Simulation summary

Sc2MoGa5 in I4mm, neutral Sc vacancy, 32-atom cell by HSE06 hybrid DFT → density of states N(E) averaged over approximately EF ± 0.4 eV 0.270 states/eV per atom
HfTaN in P4/nmm, (1 0 0) slab, 8.2 Å slab by DFT (PBEsol) → calculated band gap Eg 0.00 eV
V4MnIr5 in P4/mmm, tantalum on the vanadium site (site 2 of 2), Ta doping level: 12.5% by DFT (PBEsol) → density of states N(E) averaged over approximately EF ± 0.4 eV 1.083 states/eV per atom, spin polarization near the Fermi level 3.65 %
La2ScZrAs4 in P2/m, neutral scandium vacancy defect, 32-atom host supercell by r2SCAN meta-GGA → mean radial shift ⟨Δr⟩ of the defect's first neighbours (negative if inward) 0.057 Å, maximum host-atom displacement Δr_max 0.078 Å
CuMoO4 in Cmcm, (110) surface, 9.6 Å film by r2SCAN meta-GGA → average nearest-neighbor distance 1.761 Å, extent of the slab's atomic coordinates along the surface normal 8.023 Å, shortest interatomic distance d_min 1.736 Å
Pd8Zn2Se in P4/mmm, bromine on the selenium site, on 1 of 4 sublattice sites by DFT-LDA → density of states N(E) averaged over approximately EF ± 0.4 eV 0.692 states/eV per atom
HfZrVN3 in Imm2, (0 1 0) slab, 8.9 Å slab by HSE06 hybrid DFT → density of states N(E) averaged over approximately EF ± 0.2 eV 0.115 states/eV per atom, largest local magnetic moment (spin contribution) 2.150 μB
RuNiCuAl2 in I4mm by AM05 → density of states N(E) averaged over approximately EF ± 0.2 eV 0.443 states/eV per atom
CaAl2Te4 in P4/nbm, (1 0 0) slab, 8.0 Å slab by PET-OMat-S (machine-learned potential) → surface energy per unit area 0.09 J/m2
LaPtGa2Ge in Fmm2 by r2SCAN meta-GGA → c-axis length 10.53 Å, ρ_calc 9.014 g/cm^3, average nearest-neighbor distance 2.608 Å, avg. distance from Ga to its 4 NNs 2.610 Å, avg. distance from Ge to its 4 NNs 2.666 Å
Hf2PtGa2 in C2/m by SG4 → density of states N(E) averaged over approximately EF ± 0.2 eV 0.671 states/eV per atom
VAlFe2 in F222 by r2SCAN meta-GGA (remark: doubtful) → magnetic moment per atom 0.53 μ_B/atom
Co2CuAgAl4 in C222 by DFT (PBEsol) → bulk modulus K 154 GPa
LaCu2F6 in C2/m, (0 1 0) slab, 8.1 Å slab by DFT (PBEsol) → electron affinity χ 4.96 eV
Ga3AlBAs5 in Cm by WC → direction-averaged hole mass mh (harmonic mean) 0.126 m_0
Cs2PbCl2At2 in I4/mmm, (100) surface, 5.7 Å film by DFT-LDA (remark: doubtful: it includes the strain energy of another functional's geometry) → surface energy per unit area 0.17 J/m2
Ba2Au in I4/mmm, neutral gold vacancy defect, 27-atom supercell, Ba-rich conditions by vdW-DF2 (remark: doubtful: it includes the strain energy of another functional's geometry) → formation enthalpy 0.23 eV
Sr6TiO8 in Fm-3m, scandium on the strontium site, on 1 of 12 sublattice sites by r2SCAN meta-GGA (remark: doubtful) → substitution energy E_sub 0.17 eV
LaMn2BSi2 in P4/mmm, Ga substituting for B, 1 in 4 by DFT-LDA → density of states N(E) averaged over approximately EF ± 0.4 eV 0.783 states/eV per atom, spin polarization near the Fermi level -8.90 %
Ga2Se3 in I41md, neutral Se-on-Ga antisite, 40-atom cell by HSE06 hybrid DFT → calculated largest gap near EF 1.289 eV, calculated HOMO-LUMO energy gap ΔEHL 1.289 eV, net spin magnetic moment per cell 1 μB, largest local magnetic moment (spin contribution) 0.364 μB; vs expt.: undoped Ga2Se3 (β, Cc): band gap = 1.98 eV (300 K, indirect, optical absorption)
MgAg2SiS4 in I-42m, (1 0 0) slab, 11.0 Å slab by HSEsol → calculated band gap Eg 2.57 eV
CoRhAs2P2 in Pc by TPSS (remark: doubtful: it includes the strain energy of another functional's geometry) → E_f -0.46 eV atom⁻¹
1T-silicon ditelluride in P-3m1 by HSE06 hybrid DFT → density of states N(E) averaged over approximately EF ± 0.4 eV 0.353 states/eV per atom
tetragonal PTO, phosphorus on the lead site, on 1 of 8 sublattice sites by TM (remark: doubtful: it includes the strain energy of another functional's geometry) → substitution energy E_sub 1.18 eV
Sc3SiSe2 in Immm, (1 0 0) slab, 7.6 Å slab by HSE06 hybrid DFT → E_vac − EF 3.48 eV
Ru2CoAl2 in I4/mmm, (0 0 1) slab, 7.0 Å slab by HSE06 hybrid DFT → magnetic moment per atom 0.62 μ_B/atom
Ca6Mg3Cu10Au2Ga9 in P2, two widely spaced dopants by r2SCAN+SOC → density of states N(E) averaged over approximately EF ± 0.4 eV 0.430 states/eV per atom
Mg2Ge in P-62m by DFT (PBEsol) → V/N 19.8 A^3/atom
tetragonal perovskite cesium strontium chloride, (1 0 0) slab, 7.8 Å slab by PET-OMAD-S (machine-learned potential) → surface energy per unit area 0.21 J/m2
ordered ZnS0.4Se0.2Te0.4 in R3m, (11-20) slab, 4.0 Å slab by PET-OMAD-S+D3(BJ) (machine-learned potential) → surface energy per unit area 0.49 J/m2
Mg3La3AuIn2 in P-62m, (10-10) slab, 13.3 Å slab by DFT (PBEsol) → E_vac − EF 3.03 eV
MgNbCo2 in P4/mmm, (1 1 0) slab, 6.4 Å slab by r2SCAN meta-GGA → magnetic moment per atom 0.30 μ_B/atom